{"compound": "fourfold vacancy in HfO2 at Δμ(O) = −1 eV", "method": "VASP (PBEsol, Makov-Payne)", "remark": "Fermi level 2 eV below the conduction edge", "formation energy [eV]": 4.55}
{"compound": "cancrinite-type SiO2 containing 2 CF2 bridges", "method": "Our DFT code (rVV10)", "static permittivity": 3.49, "binding of H2O [kJ/mol]": 32.5, "density [g/cm³]": 1.94}
{"compound": "hexagonal lithium iodate", "system": "interstitial H", "method": "the study of a defect (r2SCAN+rVV10, against HSE06's band edges)", "defect's formation energy in mid-gap, under the growth that favours it [eV]": 1.27}
{"compound": "L12 NbRh3", "method": "DFT-PBE", "net magnetic moment [μB per atom]": 0.00}